First-principles data

the Tl2PbCr2O8 (11-20) surface (R-3m, no. 166) (against: GaAs) was studied in HSE06, as a correction to r2SCAN+rVV10 (remark: the crystal distorts in a learned potential), where its HSE06 ionisation potential (IP) equals 7.46 eV and its E_vac − EC (HSE06) equals 4.53 eV. Within HSE06, as a correction to r2SCAN+rVV10, the (210) surface of Zn2GeO4 (Pnma) is found to have a HSE06 ionisation potential (IP) of 8.78 eV and an E_vac − EC (HSE06) of 4.73 eV.